{"compound": "O-vacancy defect with NH added, near the a-HfO2/a-InGaZn4O7 heterointerface", "system": "0.6 Å from interface 1 on the amorphous InGaZn4O7 side", "method": "TASK", "remark": "one site in one model; a metastable level in HSE06; the passivant doesn't stay bonded at the defect; includes a wider rearrangement of the stack; the same calculation in HSE06 missed its lab check", "+4/+3 CTL referenced to the VBM of amorphous InGaZn4O7 [eV]": 1.05}
{"compound": "H-terminated Si(110) (one H per surface Si atom)", "system": "etch step (*Si)(*SiH)2SiBr + HBr(g) → (*SiH)2SiBr2 + *SiH (HBr breaking the Si-Si back bond), simulation cell of 1.25 nm²", "method": "HSE06-D3(BJ)//r2SCAN+rVV10", "remark": "r2SCAN+rVV10 missed its lab check on barriers", "E(TS) − E(adsorbed reactants) [eV]": 2.32, "transition-state energy relative to the separated reactants [eV]": 2.05, "back-reaction barrier [eV]": 2.43}
{"compound": "bixbyite In2O3", "system": "Ga incorporated on the In sublattice complexed with an In-site vacancy, first In site 6-coordinate by O, mean 2.19 Å, second In site 6-coordinate by O, mean 2.19 Å, spin-only moments 1 μB (charge 0) and 0 μB (charge -1)", "method": "r²SCAN", "remark": "a lower electronic state was found; such barriers missed their lab check, and real ones can be far lower", "classical electron capture barrier at charge 0 from the configuration coordinate diagram [eV]": 0.20, "Marcus barrier height for electron trapping at the defect with charge 0 [eV]": 0.15}
{"compound": "H transfer to the surface (SiH3N(CH3)2* → SiH2N(CH3)2* + H*) on the Si-terminated (112) slab of tetragonal WSi2 with a preadsorbed W layer of 18.5 atoms nm⁻²", "system": "in-plane cell area 1.24 nm²", "method": "harmonic transition-state theory on RPBE//rev-vdW-DF2", "remark": "a pose with a barely broken bond is lower; an adsorbed state may be short-lived; it may split as it lands; the saddle has no imaginary mode on a rigid slab; the layer is metastable; may be too fast, as any rise to the separated fragments isn't counted", "log10 k_fwd (s⁻¹) at 200 °C": 11.8, "log10 k_fwd (s⁻¹) at 300 °C": 12.1, "log10 k_fwd (s⁻¹) at 400 °C": 12.2}
{"compound": "quartz (SiO2)", "space_group": "No. 154", "system": "Mg incorporated on the Si sublattice complexed with Li at an interstitial site, charge +1, spin 1, about C2 symmetry, nucleus: O with 1 Si at 1.68 Å and 1 Mg at 1.96 Å, with the most spin, mean of 2 alike", "method": "HSE", "remark": "the ground state is unsure", "smallest-magnitude principal value of the ¹⁷O hyperfine tensor [MHz]": 43.0, "¹⁷O HFC principal value A_ii (second largest in magnitude) [MHz]": 43.2, "¹⁷O A-tensor eigenvalue of largest magnitude [MHz]": -151, "core-polarization contribution to the ¹⁷O isotropic hyperfine coupling constant [MHz]": 54.0}
{"compound": "H_i in a-In-Ga-Zn-O (In:Ga:Zn = 3:1:1)", "system": "mean over samples", "method": "HSE06 + transition-state theory with r2SCAN prefactors", "remark": "a learned potential made the glass; the activation energy is too high, to judge by measurements", "lg(D / cm² s⁻¹) at 100 °C for q = +1": -18.0, "lg(D / cm² s⁻¹) at 200 °C for q = +1": -14.5}
{"compound": "gaseous WCl2I3", "method": "ωB97X-D3(BJ)", "electric dipole moment [D]": 0.73}
{"compound": "Si(CH3)3(OC(CF3)(CHC(CF3)(O)))* → Si(CH3)2(OC(CF3)(CHC(CF3)(O)))* + CH3* on the Cu(111) surface", "method": "harmonic transition-state theory on RPBE//rev-vdW-DF2", "common logarithm of the rate constant of the back reaction in s⁻¹ per site, at 300 °C and unit coverages": 2.1, "log10 of the reactive sticking coefficient at 300 °C": -39.9}
{"compound": "cleavage of AlCl3* into AlCl2* and Cl* on NiAl(110) with Al/Ni termination and 3.7 preadsorbed Cp per nm²", "system": "in-plane cell area 1.64 nm²", "method": "rev-vdW-DF2", "remark": "this method missed its lab check on clean surfaces' barriers; the saddle has no imaginary mode on a rigid slab; it binds differently on the clean surface; the clean surface's cell may differ in width", "ΔE_a,app (covered − clean), with gas-phase reference states [eV]": 1.33}
{"compound": "amorphous In-Ga-Zn oxide (In:Ga:Zn = 1:3:6)", "system": "O atom (bonded to 4 Zn; 2.83 Å from the defect) at interstitial H (charge -1; as a hydroxyl; nearest metals Zn at 2.5 Å, Zn at 2.6 Å, In at 2.7 Å, In at 2.8 Å and In at 3.1 Å)", "method": "HSE06 on r2SCAN geometries", "remark": "such values missed their lab check; a learned potential made the glass; metals trap two of the electrons, and in HSE06 such forms are almost never as stable as charge +1", "¹⁷O quadrupole coupling constant (C_Q) [MHz]": 0.75}
{"compound": "wurtzite AlN", "space_group": "P63mc", "system": "Zr on Al's site next to interstitial N, charge -2, atom: Al with 5 N at 1.94 to 2.01 Å, 1.9 Å from the defect", "method": "r²SCAN", "ground-state Bader charge of Al [e]": 2.42, "Δq_Bader(Al) relative to the pristine bulk [e]": 0.02}
{"compound": "OH-covered a-InGaZnO4 with 6.9 OH sites per nm²", "system": "reaction O-H* + SiH2Cl2 → O-SiH2Cl* + HCl (first ligand exchange), in-plane supercell area of 1.16 nm²", "method": "RPBE//r2SCAN+rVV10", "remark": "not checked against measurements; one patch of a glass that a learned potential made", "pre-reaction adsorption energy (negative = energetically favorable) [eV]": 0.27, "energy of the separated products relative to the separated reactants [eV]": -0.17, "final-state energy with the by-product desorbed, referenced to the isolated reactants (best site found) [eV]": -0.05, "ΔE_rxn from separated reactants to products still adsorbed on the surface [eV]": -0.16, "ΔE_des (gaseous product) [eV]": -0.01}
{"compound": "GaN", "system": "Mn incorporated on the Ga sublattice complexed with F at an interstitial site, charge -1, spin 2, about Cs symmetry, nucleus: Mn with 1 F at 1.82 Å and 4 N at 1.95 to 2.08 Å, part of the defect and with the most spin", "method": "HSE", "remark": "transition-metal guests' couplings missed their lab check; the orbital term is left out, and may be large", "smallest-magnitude principal value of the ⁵⁵Mn hyperfine tensor [MHz]": -70.6, "manganese-55 hyperfine tensor eigenvalue with the second-largest absolute value [MHz]": -72.7, "strongest principal component of the manganese-55 hyperfine interaction [MHz]": -165, "core-polarisation part of the ⁵⁵Mn Fermi contact term [MHz]": -236}
{"compound": "TaBr5* → TaBr4* + Br* step on Si-terminated TaSi2(10-12) at a CH3 precoverage of 6.5 nm⁻²", "system": "in-plane cell area 1.53 nm²", "method": "r2SCAN+rVV10//rev-vdW-DF2", "remark": "the same calculation in rev-vdW-DF2 missed its lab check on clean surfaces' barriers; the surface itself rearranges; the saddle has no imaginary mode on a rigid slab; the layer rearranges into a higher form than its reference, and a lower one may exist; getting through the layer probably has a higher barrier", "E_TS − E_IS, with the adsorbed reactant as initial state [eV]": 0.41}
{"compound": "CH4 adsorbed on bare tetragonal W2N(001), of the β-Mo2N type", "system": "coverage 0.68 per nm², intact", "method": "r2SCAN+rVV10", "remark": "the surface is metastable, as it has a lower form", "deformation energy of the substrate [eV]": 0.02, "adsorbate distortion energy [eV]": 0.02, "interaction energy of the deformed adsorbate and surface [eV]": -0.32, "nonlocal correlation contribution to the adsorption energy (dispersion) [eV]": -0.16, "change in zero-point energy upon adsorption [eV]": 0.02, "largest harmonic wavenumber of the adsorbed species [1/cm]": 3156}
{"compound": "an In dangling bond (backed by two P and one O) with added H near the interface of Al2O3 on In-terminated InP(001)", "system": "0.3 Å into the InP from interface 2, the lower cation-terminated (001) face of InP against Al2O3", "method": "r²SCAN", "remark": "one site in one model; the defect moves or rebonds away from this site; a lower structure may be missing; a form with H as a separate proton is probably lower; not checked against measurements", "energy gain upon attaching an isolated hydrogen atom with the electron chemical potential at the VBM of InP [eV]": 1.44}
{"compound": "ZnO", "system": "Ag incorporated on the Zn sublattice complexed with Sn incorporated on the Zn sublattice, global-minimum configuration found for each charge state", "method": "DD-r2SCAN", "remark": "not checked against measurements", "relaxation volume for q = +2, E_F at the VBM [Å³]": 19.1, "V_rel (q = +2, E_F = CBM) [Å³]": 24.0, "dE_f/dε_∥ ((001) biaxial strain, tension positive, charge state +2, E_F = E_VBM) [meV/%]": -265, "rate of change of the formation energy with uniaxial-stress tensile strain along [100], q = +2, Fermi energy at the valence band edge, lowest value over orientations [meV/%]": -110, "maximum strain derivative of the defect formation energy over orientations, uniaxial tension along [100], charge state +2, Fermi level at the VBM [meV/%]": -50}
{"compound": "gas-phase reaction InMe2(OiPr) + H2O → InMe(OH)(OiPr) + CH4", "method": "ωB97M-V//PBE0-D3(BJ)", "remark": "not checked against measurements", "ΔG_rxn at 700 K and 1 bar [kJ mol⁻¹]": -37}
{"compound": "F-43m ZnTe containing 5.6×10²⁰ cm⁻³ of I_Te defects (3.12% of Te sites)", "system": "periodically repeated neutral impurity, at the pure host's r2SCAN+rVV10 lattice constants, SOC not included", "method": "TASK on r2SCAN geometries", "remark": "not checked against measurements", "free-electron-to-donor ratio n/N_D": 1}
{"compound": "reaction Rh(cod)(Cp)* → Rh(cyclo[CH2CH2CHCHCH2CHCHCH])(Cp)* + H* on Rh(211) precovered with 1.1 (Cp) per nm²", "system": "1.78 nm² cell, cod: 1,5-cyclooctadiene", "method": "r2SCAN+rVV10//rev-vdW-DF2", "remark": "the same calculation in rev-vdW-DF2 missed its lab check on clean surfaces' barriers; the slab's lower magnetic state isn't used", "apparent activation energy relative to the gas-phase reactant [eV]": -2.64, "ΔE_a,app (covered − clean), with gas-phase reference states [eV]": 0.68}
{"compound": "non-crystalline ZrO2 layer over a non-crystalline Al2O3 underlayer", "system": "O atom (bonded to 2 Al at 1.74 Å and 1 Zr at 2.50 Å; 1.7 Å from the defect's centre; 1.8 Å into the amorphous Al2O3 from the interface) at an O vacancy (charge +2; 3.0 Å into the amorphous Al2O3 from the interface) in a stack", "method": "HSE", "remark": "one small model of the interface; includes a wider rearrangement of the stack", "ground-state intrinsic atomic orbital (IAO) charge on the oxygen atom [e]": -0.92}
{"compound": "a free-standing (001) film of 6 cation layers cut from polar orthorhombic (Pca21) ZrO2", "system": "polar axis c, at +1.5% biaxial strain, bare, faces named by its polarization as cut", "method": "r2SCAN+rVV10", "remark": "this method missed its lab check; the film left that phase as it relaxed, and what it became depends on the search", "interlayer relaxation between cation layers 1 and 2 relative to the bulk (numbered from the positive polar surface) [%]": 4.3, "interlayer relaxation between cation layers 2 and 3 relative to the bulk (numbered from the positive polar surface) [%]": 3.6, "interlayer relaxation between cation layers 3 and 4 relative to the bulk (numbered from the positive polar surface) [%]": 3.4, "interlayer relaxation between cation layers 4 and 5 relative to the bulk (numbered from the positive polar surface) [%]": 3.6, "interlayer relaxation between cation layers 5 and 6 relative to the bulk (numbered from the positive polar surface) [%]": 4.3}
{"compound": "amorphous indium zinc oxide with an atomic In:Zn ratio of 2:1", "system": "Zn atom (bonded to 4 O; 3.92 Å from the defect) at an O vacancy holding one H (charge -1; as H on metal; the missing O was bonded to 2 In and 1 Zn; nearest metals In at 1.4 Å, In at 2.0 Å, Zn at 3.1 Å, Zn at 3.2 Å and In at 3.7 Å)", "method": "r²SCAN", "remark": "not checked against measurements; a learned potential made the glass; metals trap two of the electrons, and in HSE06 such forms are almost never as stable as charge +1; includes a lasting rearrangement of the glass; without the cell's charged background, about 0.2 eV higher per unit of positive charge; with the core hole its sign may differ", "initial-state Zn 1s core-level shift (CLS) from the mean Zn binding energy in the defect-free film [eV]": -0.08, "initial-state chemical shift of the Zn 1s XPS binding energy from the same atom's defect-free value [eV]": -0.06}
{"compound": "hydroxylated monoclinic HfO2(001), with 7.6 bridging OH per nm²", "system": "Hf atom (in C7H12HfNO; bonded to O, N and 5 C, and to 3 O of the surface) of the adsorbed product of the step O-Hf(C5H5)(NMe2)2* + H2O → O-Hf(C5H5)(NMe2)(OH)* + HNMe2 (earlier: HfCp(NMe2)3 binds at O-H and loses NMe2 as HNMe2), coverage 0.95 per nm²", "method": "r2SCAN+rVV10", "remark": "the product may have lower forms", "Hf–O bond length [angstrom]": 2.15, "Hf–N bond length [angstrom]": 2.40, "Hf-C bond length (min) [angstrom]": 2.52, "distance from Hf to its farthest bonded C neighbor [angstrom]": 2.58, "distance from Hf to the nearest surface O atom [angstrom]": 2.04, "longest Hf–O bond length to the surface [angstrom]": 2.17}